| crystal | symmetry | case | functional | result |
|---|---|---|---|---|
| AgErO8W2 | C2/m | T = 300 K | DFT (r2SCAN) | frequency below which heat is carried (50%) 58 cm-1; frequency below which heat is carried (90%) 389 cm-1 |
| Sr2CaWO6 | I4/m | holes | HSE06 with spin–orbit coupling | Seebeck coefficient at 900 K (doping 1e+18 per cm³) 899 μV/K; Seebeck coefficient at 900 K (doping 1e+19 per cm³) 700 μV/K; Seebeck coefficient at 900 K (doping 1e+20 per cm³) 502 μV/K; Seebeck coefficient at 900 K (doping 1e+21 per cm³) 304 μV/K |